{"compound": "amorphous SiO2 surface with 4.1 OH groups per nm²", "system": "band of the symmetric Si-Cl stretch of Cl bonded to Si (mixed with the skeletal bend at Si bonded to C, two Cl and O; one mode per cell) at the reacting site after the step O-H* + Si(nPr)Cl3 → O-Si(nPr)Cl2* + HCl, in-plane cell area of 1.5 nm²", "method": "r2SCAN+rVV10", "remark": "one small patch, and a learned potential made the glass; the product may have lower forms", "average length of the stretching bonds [Å]": 2.054, "Cartesian interatomic force constant along the bond [eV/Å²]": 13.8}
{"compound": "the gas-phase abstraction MoH2Cp2 + OH → MoHCp2 + H2O", "method": "transition-state theory with Eckart tunneling on PBE0-D3(BJ)//ωB97X-D3(BJ)", "remark": "not checked against measurements; overstated, as the saddle lies below the reactants", "log10 k_HPL at 100 °C (k in cm³/molecule/s)": -9.4, "log10 k_HPL at 200 °C (k in cm³/molecule/s)": -9.7, "log10 k_HPL at 300 °C (k in cm³/molecule/s)": -10.1, "log10 k_HPL at 400 °C (k in cm³/molecule/s)": -10.4}
{"compound": "gaseous Mo(CO)4(NH3)", "system": "name: amminetetracarbonylmolybdenum", "method": "ωB97X-D3(BJ)", "Hirshfeld partial charge on molybdenum [e]": 0.28, "minimum Hirshfeld fragment charge of one carbonyl ligand [e]": -0.18, "maximum Hirshfeld partial charge among the CO ligands [e]": -0.09, "stockholder (Hirshfeld) charge on the ammine group [e]": 0.24}
{"compound": "InP", "system": "As_{In} defect, lowest-energy structure taken separately for each charge", "method": "HSE", "(+1/0) CTL above the VBM [eV]": 0.90, "pressure dependence of the (+1/0) level above EV, d(ET − EV)/dP [meV/GPa]": 22, "pressure coefficient of the depth of the (+1/0) charge transition level below the conduction band edge [meV/GPa]": 67}
{"compound": "amorphous phase of In-Ga-Zn-O with 3:1:2 cation stoichiometry", "system": "In atom (neighbours O at 2.06, 2.12, 2.16 and 2.18 Å; H at 1.87 Å; nearest metal Zn at 3.08 Å; 1.87 Å from the defect) at an O vacancy holding one H (charge +1; as H on metal; the missing O was bonded to 3 In; nearest metals In at 2.1 Å, In at 2.2 Å, In at 2.6 Å, Zn at 3.3 Å and Zn at 3.5 Å)", "method": "HSE06 on r2SCAN geometries", "remark": "such values missed their lab check, which had only other elements; a learned potential made the glass", "¹¹⁵In NMR quadrupolar coupling parameter C_Q [MHz]": 106, "asymmetry parameter of the nuclear quadrupole interaction": 0.76}
{"compound": "SiC", "space_group": "F-43m", "system": "Ge substituting for C at the (110) antiphase boundary, after a lateral shift from the ideal structure, charge state 0", "method": "r²SCAN", "remark": "not checked against measurements; the reference site may not be converged", "segregation energy at the site closest to the fault plane (negative = bound) [eV]": -2.283}
{"compound": "wurtzite-type CoO(0001) surface with a bridging OH coverage of 5.7 nm⁻² (model of the native oxide of Co)", "system": "reaction O-H* + HfCl4 → O-HfCl3* + HCl at a full inhibitor layer of aniline (bound by aniline + OH* → C6H6N* + H2O; 3.6 per nm²), A = 1.40 nm² per cell", "method": "HSE06-D3(BJ)//r2SCAN+rVV10", "remark": "not checked against measurements", "overall energy change of reaction from isolated reactants to isolated products [eV]": -1.59}
{"compound": "Si2N2O", "space_group": "Cmc21", "system": "vacancy of O next to a vacancy of O, charge +1, spin 1/2, about Cs symmetry, nucleus: Si with 1 O at 1.63 Å and 3 N at 1.72 to 1.75 Å, 2.99 Å from the atom with the most spin, mean of 2 alike", "method": "HSE", "remark": "this charge is never the stable one", "local spin population from Voronoi analysis [electrons]": 0.005, "Ns↑ − Ns↓ in the atom's PAW sphere [electrons]": 0.001, "local p-channel spin population (PAW-sphere projection) [electrons]": 0.002, "atomic d spin population ρd (PAW sphere) [electrons]": 0.001}
{"compound": "unpassivated Rh(111) surface", "system": "reaction B2H6 → H* + B2H5* (dissociative adsorption), A = 0.99 nm² per surface cell", "method": "rev-vdW-DF2//r2SCAN+rVV10", "remark": "not checked against measurements; its electronic state is in doubt; other bonds change too; r2SCAN+rVV10's magnetism here may be an artefact", "E_rxn (product vs. separated reactants) [eV]": -1.69}
{"compound": "clean Mo(110) surface versus an a-SiO2 surface with 4.1 OH groups per nm²", "system": "initial uptake of HfCl4 after the inhibitor acetic acid (100 Pa; a layer with a one-molecule gap in each cell wherever it stays), p_precursor = 10 Pa", "method": "transition-state theory on r2SCAN+rVV10 (no better than guessing on published processes)", "remark": "this method missed its lab check on sticking probabilities; first steps on ideal surfaces, not a film's selectivity; one patch of a glass that a learned potential made; the slab has a lower form; this approach missed its lab check on selectivity; uptake on SiO2 may be too low", "log10 of the ratio of the uptake rate on Mo(110) to that on SiO2 at 150 °C": 0.0}
{"compound": "Y/Nb co-doped tetragonal ZrO2 (P42/nmc) with 6.25% Y and 6.25% Nb on the cation sites", "system": "epitaxially strained to the (001) plane of the polar phase at -2% biaxial strain, in its own lowest-energy orientation, single Zr28Y2Nb2O64 SQS", "method": "HSE06 on r2SCAN+rVV10 geometries", "remark": "not checked against measurements", "calculated band gap Eg (counting any defect levels) [eV]": 4.82}
{"compound": "a-GaZnO (Ga:Zn = 1:5)", "system": "Ga atom (neighbours O at 1.84, 1.85 and 1.89 Å; nearest metal Zn at 2.93 Å; 1.84 Å from the defect) with the most spin in its sphere at an O vacancy (charge +1; the missing O was bonded to 1 Ga and 2 Zn; nearest metals Ga at 1.8 Å, Zn at 2.0 Å, Zn at 2.7 Å, Zn at 2.8 Å and Zn at 2.8 Å)", "method": "r²SCAN", "remark": "a learned potential made the glass; this form is never the stable one in HSE06", "Ns↑ − Ns↓ in the atom's PAW sphere [electrons]": 0.095, "l = 1 projected spin population in the atom's PAW augmentation sphere [electrons]": 0.098, "nd↑ − nd↓ in the atom's PAW sphere [electrons]": 0.007}